Computed values

We ran r2SCAN meta-GGA on an O atom (neighbours Ga at 1.94 Å (which has 5 O), Zn at 2.00 Å (4 O), Zn at 2.00 Å (4 O), Ga at 2.05 Å (4 O); 2.39 Å from the defect) at interstitial H (charge -1; as H on metal; nearest metals Ga at 1.7 Å, Zn at 1.9 Å, Ga at 2.4 Å, Ga at 2.6 Å and Ga at 3.2 Å) in amorphous InGaZnO4 (cooled at 3 K/ps) (remark: such values missed their lab check; a learned potential made the glass; usually not the lowest form at this charge) and found that its ¹⁷O quadrupole coupling constant (C_Q) is 1.99 MHz and its electric-field-gradient (EFG) asymmetry η is 0.82.
We ran r2SCAN meta-GGA on an O atom (bonded to 2 In and 1 Ga at 1.89 to 2.12 Å) in a-InGaZnO (In:Ga:Zn = 3:1:1) (defect-free quenched configuration #3) (remark: such values missed their lab check; a learned potential made the glass) and found that its ¹⁷O quadrupole coupling constant (C_Q) is 3.46 MHz and its electric-field-gradient (EFG) asymmetry η is 0.62.
When an O atom (bonded to 1 In, 1 Ga and 1 Zn; to 2 In, 1 Ga and 1 Zn without the defect; 2.98 Å from the defect) at an O vacancy (charge 0; the missing O was bonded to 1 In, 1 Ga and 1 Zn; nearest metals Ga at 1.4 Å, Zn at 2.0 Å, In at 2.0 Å, In at 3.3 Å and Zn at 3.4 Å) in a-InGaZnO (In:Ga:Zn = 2:3:1) is calculated with LAK on r2SCAN geometries (remark: such values missed their lab check; a learned potential made the glass), the ¹⁷O quadrupole coupling constant (C_Q) is 4.56 MHz.
When an O atom (bonded to 3 Ga; 3.08 Å from the defect) (the highest in coupling of 3 such) at an O vacancy (charge 0; the missing O was bonded to 3 Ga; nearest metals Ga at 1.3 Å, Ga at 1.8 Å, Ga at 1.9 Å, Ga at 3.2 Å and Ga at 3.4 Å) in Ga2O3 (amorphous) is calculated with LAK on r2SCAN geometries (remark: such values missed their lab check; a learned potential made the glass; includes a lasting rearrangement of the glass), the ¹⁷O quadrupole coupling constant (C_Q) is 6.09 MHz.
When an O atom (bonded to 3 In; 3.67 Å from the defect) at an O vacancy holding one H (charge +1; as H on metal; the missing O was bonded to 3 In and 1 Zn; nearest metals In at 2.0 Å, In at 2.2 Å, Zn at 2.2 Å, In at 2.7 Å and In at 3.5 Å) in a-InGaZnO (In:Ga:Zn = 5:1:3) is calculated with LAK on r2SCAN geometries (remark: such values missed their lab check; a learned potential made the glass), the ¹⁷O quadrupole coupling constant (C_Q) is 5.67 MHz.
We ran r2SCAN meta-GGA on an O atom (bonded to 1 In and 3 Zn; 2.70 Å from the defect) at interstitial H (charge -1; as a hydroxyl; nearest metals Zn at 2.5 Å, In at 2.5 Å, Zn at 2.6 Å, Zn at 2.6 Å and In at 2.7 Å) in a-InGaZnO (In:Ga:Zn = 1:1:4) (remark: such values missed their lab check; a learned potential made the glass; it may ionize in a larger cell; metals trap two of the electrons, and in HSE06 such forms are almost never as stable as charge +1; includes a lasting rearrangement of the glass) and found that its ¹⁷O quadrupole coupling constant (C_Q) is -1.74 MHz and its electric-field-gradient (EFG) asymmetry η is 0.64.
We ran r2SCAN with semicore states on an O atom (bonded to 4 In at 2.13 to 2.39 Å) in a-InGaZnO (In:Ga:Zn = 4:2:3) (defect-free quenched configuration #3) (remark: such values missed their lab check; a learned potential made the glass) and found that its ¹⁷O quadrupole coupling constant (C_Q) is 3.17 MHz.
We ran HSE06 on r2SCAN geometries on an O atom (bonded to 1 In, 1 Ga and 1 Zn; 2.00 Å from the defect) at interstitial H (charge -1; as a hydroxyl; nearest metals Zn at 2.5 Å, Ga at 2.9 Å, In at 2.9 Å, Ga at 2.9 Å and In at 3.0 Å) in a-InGaZnO (In:Ga:Zn = 3:1:2) (remark: such values missed their lab check; a learned potential made the glass; it may ionize in a larger cell; metals trap two of the electrons, and in HSE06 such forms are almost never as stable as charge +1) and found that its ¹⁷O quadrupole coupling constant (C_Q) is -4.49 MHz.
We ran r2SCAN meta-GGA on an O atom (bonded to 2 Ga and 2 Zn; 3.89 Å from the defect) at interstitial H (charge +1; as a hydroxyl; nearest metals Ga at 2.3 Å, Ga at 2.5 Å, Zn at 2.6 Å, In at 2.7 Å and Zn at 3.2 Å) in a-InGaZnO (In:Ga:Zn = 2:2:1) (remark: such values missed their lab check; a learned potential made the glass) and found that its ¹⁷O quadrupole coupling constant (C_Q) is -3.17 MHz and its electric-field-gradient (EFG) asymmetry η is 0.67.
We ran HSE06 on r2SCAN geometries on an O atom (bonded to 2 Ga and 1 Zn; 3.44 Å from the defect) at interstitial H (charge -1; as a hydroxyl; nearest metals Zn at 2.2 Å, Ga at 2.5 Å, Ga at 2.7 Å, In at 2.8 Å and Ga at 3.0 Å) in amorphous In-Ga-Zn oxide (In:Ga:Zn = 1:3:2) (remark: such values missed their lab check; a learned potential made the glass; it may ionize in a larger cell; metals trap two of the electrons, and in HSE06 such forms are almost never as stable as charge +1; includes a lasting rearrangement of the glass) and found that its ¹⁷O quadrupole coupling constant (C_Q) is 4.39 MHz.
When an O atom (bonded to 3 Ga; 3.43 Å from the defect) at interstitial H (charge -1; as H on metal; nearest metals Zn at 1.6 Å, Ga at 1.8 Å, Ga at 2.7 Å, Ga at 3.4 Å and Ga at 3.4 Å) in a-InGaZnO (In:Ga:Zn = 1:4:1) is calculated with HSE06 on r2SCAN geometries (remark: such values missed their lab check; a learned potential made the glass; usually not the lowest form at this charge), the ¹⁷O quadrupole coupling constant (C_Q) is 7.05 MHz.
We ran HSE06 on r2SCAN geometries on an O atom (bonded to 4 In; 2.92 Å from the defect) at interstitial H (charge -1; as H on metal; nearest metals In at 2.0 Å, In at 2.0 Å, In at 2.7 Å, In at 3.1 Å and In at 3.2 Å) in amorphous ternary oxide containing indium and zinc in a mole ratio of 5 to 1 (remark: such values missed their lab check; a learned potential made the glass; usually not the lowest form at this charge; includes a lasting rearrangement of the glass) and found that its ¹⁷O quadrupole coupling constant (C_Q) is 3.00 MHz.
When an O atom (bonded to 3 In and 1 Ga; to 2 In and 1 Ga without the defect; 3.32 Å from the defect) at interstitial H (charge +1; as a hydroxyl; nearest metals In at 2.7 Å, In at 2.7 Å, Ga at 2.8 Å, In at 2.8 Å and In at 2.9 Å) in amorphous ternary oxide containing indium and gallium in a mole ratio of 1 to 1 is calculated with LAK on r2SCAN geometries (remark: such values missed their lab check; a learned potential made the glass; includes a lasting rearrangement of the glass), the ¹⁷O quadrupole coupling constant (C_Q) is -1.87 MHz.
We ran r2SCAN meta-GGA on an O atom (bonded to 1 Ga and 2 Zn; to 1 Ga and 3 Zn without the defect; 3.43 Å from the defect) at an O vacancy (charge 0; the missing O was bonded to 1 In, 1 Ga and 2 Zn; nearest metals Zn at 1.6 Å, In at 1.9 Å, Zn at 2.3 Å, Ga at 2.5 Å and Zn at 3.2 Å) in amorphous In-Ga-Zn oxide (In:Ga:Zn = 1:1:2) (remark: such values missed their lab check; a learned potential made the glass; it may ionize in a larger cell; includes a lasting rearrangement of the glass) and found that its ¹⁷O quadrupole coupling constant (C_Q) is 4.13 MHz and its electric-field-gradient (EFG) asymmetry η is 0.48.